crystal & case & method & remark & result \\
\hline
MoO2Br2* dissociation to MoO2Br* + Br* on B/Mo(110) with 23.2 B atoms/nm² & simulation cell of 1.12 nm² in the surface plane & rev-vdW-DF2 & the saddle has no imaginary mode on a rigid slab & net Bader charge on the adsorbate in the transition state -1.10 e \\
the reaction Rh(acac)(cod)* → Rh(CH3C(O)CHC(CH2)O)(cod)* + H* on Rh(211) & acac: acetylacetonate, cod: 1,5-cyclooctadiene & rev-vdW-DF2 & - & net Bader charge on the adsorbate in the transition state -0.50 e; zero-point correction to the forward barrier -0.14 eV \\